Calculated properties

formula & space group & case & method & result \\
\hline
mitrofanovite Pt$_3$Te$_4$ (11$\bar{2}$0) surface & - & 8.0 Å thick film & DFT-PBEsol & DOS within ~0.2 eV of E$_F$ 0.394 states/eV per atom \\
K2Sb2STe3 & P1 & - & DFT-HSE06 & calculated energy band gap 1.65 eV \\
Li$_3$AcBi$_2$ (11$\bar{2}$0) surface & P$\bar{3}$m1 & 7.1 Å thick film & DFT-PBEsol & surface energy σ 0.74 J/m² \\
Ti$_4$C$_3$S & P6$_3$/mmc & - & DFT (LDA) & DOS within ~0.4 eV of E$_F$ 0.271 states/eV per atom \\
Ca$_3$MgN & Pm$\bar{3}$m & - & DFT-r2SCAN & unit cell dimension a 5.000 Å \\
Cd$_2$Zn$_3$Se$_5$ (100) surface & I$\bar{4}$m2 & 8.2 Å thick film & GAM & EA 3.98 eV \\
calcium aluminum silicon nitride & P2$_1$ & - & DFT-HSE06 & unit cell dimension a 5.645 Å; unit-cell edge length b 5.035 Å; lattice parameter c 5.662 Å \\
α-Sn & Fd-3m & Mg substituting for Sn, 1 in 32 & r²SCAN+D3(BJ) & ΔE$_{sub}$ 0.86 eV \\